Computed values

| compound | system | functional | remark | isotropic 73Ge hyperfine splitting constant of the atom bearing the most spin density, in the -1 charge state [MHz] |
|---|---|---|---|---|
| single Ge vacancy in the near-interface region of HfO2 on (001)-oriented Ge | 7.5 Å into the Ge from interface 1, the upper (001) face of Ge against HfO2, at a site bonded to 4 Ge | hybrid DFT (HSE06) | one site in one model; this method missed its lab check | -135.3 |